Computed values

## BiSc₄Te₂Se (I4/mmm)
MACE-MPA-0 (machine-learned potential) results
volume per atom: 24.7 Å3/atom

## ZrSc₈C₆ (R-3), at 1.5 GPa
hybrid DFT (HSE06) results
volume per atom: 16.0 Å3/atom

## AlAg₃S₄ (Pc)
hybrid DFT (HSE06) results
remark: doubtful: it includes the strain energy of another functional's geometry
formation energy from the elements: -0.29 eV atom⁻¹

## Zn₅HgS₅Se (P3m1), uniaxially strained by -1.6% along [0001]
DFT (r2SCAN) results
median energy of optical excitations: 6.354 eV
E_strained − E_unstrained: 2.146 meV/atom
longitudinal stress in uniaxial tension (+) or compression (−): -1.807 GPa

## MoV2C (Cmcm)
DFT (r2SCAN) results
optical reflectance for 589 nm light: 57.27 %
589 nm refractive index: 3.872
k (589 nm): 3.536
193 nm refractive index: 1.683
k (193 nm): 2.627

## CdSr₄S₅ (I4/mmm)
DFT (r2SCAN) results
C13: 24.05 GPa
C33: 120.3 GPa
C44: 26.43 GPa
Hill-averaged Poisson ratio: 0.243
vL (polycrystal): 5.035 km s⁻¹
isotropic aggregate VS: 2.932 km s⁻¹

## ZrHf₃N₂Te₂ (P3m1)
DFT (r2SCAN) results
C33: 278.8 GPa
C44: 87.23 GPa
Hill-averaged Poisson ratio: 0.272
vL (polycrystal): 4.831 km s⁻¹
isotropic aggregate VS: 2.704 km s⁻¹
ΘD (elastic): 346.6 K

## C18H12N4 (P-1), at 1.5 GPa
rVV10 results
average electron effective mass: 0.86 m_0

## FeGe₂C₆P₆ (P-31m)
r2SCAN+rVV10 results
remark: without LO-TO splitting
highest optical phonon frequency at Γ: 1285 cm-1

## Pd₃Co (R-3m)
DFT-PBEsol results
cell length a: 2.698 Å
cell length c: 26.05 Å
ρ_calc: 11.47 g/cm³
mean nearest-neighbour distance: 2.600 Å
smallest first-neighbour distance of cobalt: 2.567 Å
d_max from Co to its first coordination shell: 2.698 Å

## Al₂GaSb₃ (P6₃mc)
hybrid DFT (HSE06) results
computed Eg^dir: 1.101 eV

## Mn₂Cl₂BrI (R3m), uniaxially strained by +0.5% along [0001]
rev-vdW-DF2 results
average electron effective mass: 2.09 m_0

## Ba2PtNiO6 (Fm-3m)
DFT-PBEsol results
spin polarization near EF: -71.88 %

## Al₂Ti₄CN (P-31m), at 10 GPa
DFT (r2SCAN) results
volume per atom: 12.7 Å3/atom

## CaCuO2 (Cmmm), +1.5% uniaxial strain along [001]
DFT-PBEsol results
volume per atom: 11.7 Å3/atom

## CuV₅C₂ (Immm)
vdW-DF-cx results
density of states within about 0.2 eV of the Fermi energy: 0.725 states/eV per atom

## PbSrF₆ (R-3)
BLYP results
remark: doubtful: it includes the strain energy of another functional's geometry
formation energy from the elements: -2.78 eV atom⁻¹

## SrNiPb2 (Cmcm)
PET-OMAD-S (machine-learned potential) results
volume per atom: 26.2 Å3/atom

## Zn₄Pb₃CdSe₈ (P3m1)
CAM-B3LYP+SOC results
volume per atom: 29.3 Å3/atom

## HgSn₂Cd₂Te₅ (P-1), P-1 ordering, 56% unlike pairs
vdW-DF2 results
density of states within about 0.4 eV of the Fermi energy: 0.281 states/eV per atom

## Cu₃Nb (I4/mmm), in the unit cell of NbPd₃
SOGGA results
density of states within about 0.2 eV of the Fermi energy: 0.923 states/eV per atom
⟨vF⟩: 2.723 10⁵ m/s

## LaNiO2 (R-3m), on the lattice of GdNiO2
MGGAC results
magnetic moment per atom: 0.25 Bohr magnetons per atom

## N-Nb₂O₅ (C2/m), biaxial ε∥ = -1.5%, (100) plane
DFT (r2SCAN) results
E_strained − E_unstrained: 5.121 meV/atom
mean in-plane stress (negative in compression): -3.863 GPa

## TiSeS (P-4m2)
rev-vdW-DF2 results
C33: 25.93 GPa
C44: 7.58 GPa
Hill-averaged Poisson ratio: 0.281